* trigonal V2Fe (P-3m1): DFT-PBEsol density of electronic states g(E) within roughly 0.2 eV on either side of the Fermi level 0.593 states/eV per atom, G_VRH 103.7 GPa, VRH Young's modulus 272.2 GPa, C11 373.6 GPa, C12 164.0 GPa, C13 190.0 GPa
* trigonal Hf2CN4 (11-20) surface (P-3m1), 5.3 Å film: HISS+SOC computed energy gap 3.0 eV
* Sc2HfCu, (110) film, about 9 Å thick (on the ordered crystal's own axes), with Ag for the outermost Cu: DFT-PBEsol mean NN distance 2.805 angstrom, thickness d from the bottommost to the topmost atom 6.684 angstrom, nearest-neighbor distance between a substituted site and the rest of the film 2.815 angstrom
* InPS2Se2 (C2), (100) surface, 5.9 Å film: DFT (r2SCAN) IP 5.8 eV